Calculated properties

| crystal | theory | remark | result |
|---|---|---|---|
| Fm-3m K2O(111)/R-3m RbTmO2(10-14) | r2SCAN+rVV10 | - | ideal work of separation 0.417 J m-2; shortest interatomic distance across the interface 2.71 Å; interfacial dipole shift -0.227 eV |
| Fm-3m SrS(100)/Fm-3m PbTe(100) | r2SCAN+rVV10 | - | ideal work of separation 0.406 J m-2; shortest interatomic distance across the interface 2.96 Å; interfacial dipole shift -0.570 eV |
| P-3m1 La2O3(0001) on Pnma SrGd2O4(001) | r2SCAN+rVV10 | - | ideal work of separation 1.17 J m-2; shortest interatomic distance across the interface 2.30 Å; interfacial dipole shift 0.154 eV |
| Fm-3m TiC(100)/R-3m Sb(0001) | r2SCAN+rVV10 | - | ideal work of separation 0.673 J m-2; shortest interatomic distance across the interface 2.24 Å; work function of TiC minus that of Sb 0.381 eV |
| Pnma YF3(101)/P2_1/m Zn3Mo2O9(001) | r2SCAN+rVV10 | - | ideal work of separation 0.873 J m-2; shortest interatomic distance across the interface 1.98 Å; interfacial dipole shift -0.980 eV |
| R-3m Sb(0001)/P4_2/mnm ZnF2(100) | r2SCAN+rVV10 | this method failed a lab check: work of separation | ideal work of separation 0.236 J m-2 |
| Pm-3m KMgF3(100) on P4/nmm NdSF(001) | r2SCAN+rVV10 | - | ideal work of separation 0.606 J m-2; shortest interatomic distance across the interface 2.70 Å; interfacial dipole shift 0.586 eV |
| Fm-3m Co(100) on P63mc AlN(10-10) | r2SCAN+rVV10 | this method failed a lab check: work of separation | ideal work of separation 2.39 J m-2 |
| Ia-3 Sc2O3(100)/Pnma NdBO3(101) | r2SCAN+rVV10 | - | ideal work of separation 1.59 J m-2; shortest interatomic distance across the interface 2.22 Å; interfacial dipole shift -0.0215 eV |
| P4_2/mnm RuO2(110)/Fm-3m VN(100), fit 2 | r2SCAN+rVV10 | - | ideal work of separation 1.83 J m-2; shortest interatomic distance across the interface 1.78 Å; work function of RuO2 minus that of VN 1.75 eV |
| bilayer Sb2Te3 | r2SCAN+rVV10 | this method failed a lab check: work of separation | W_sep 0.323 J m-2 |
| Fm-3m Li2Te(111)/R-3m B6O(10-11), fit 2 | r2SCAN+rVV10 | - | ideal work of separation 1.26 J m-2; shortest interatomic distance across the interface 1.80 Å; interfacial dipole shift -2.26 eV |
| P6_3/mmc Mg(0001)/P6_3/mmc Ta4AlC3(0001), fit 2 | r2SCAN+rVV10 | - | ideal work of separation 2.93 J m-2; shortest interatomic distance across the interface 2.98 Å; work function of Mg minus that of Ta4AlC3 -1.07 eV |
| Fm-3m SrF2(111)/R3m MoS2(0001) | r2SCAN+rVV10 | - | ideal work of separation 0.270 J m-2; shortest interatomic distance across the interface 2.88 Å; interfacial dipole shift -0.0457 eV |
| Mo(110)/Mo-terminated tungsten carbide-type MoC(0001) interface | r2SCAN+rVV10 | - | ideal work of separation 5.71 J m-2; adhesion work (no more than twice the surface energy of the metal) 5.71 J m-2; equilibrium wetting angle θ_eq 46.1 °; metal–substrate distance 2.33 Å |
| Fd-3m C(100)/P-3m1 CaMg2N2(0001) | r2SCAN+rVV10 | - | ideal work of separation 1.41 J m-2; shortest interatomic distance across the interface 2.19 Å |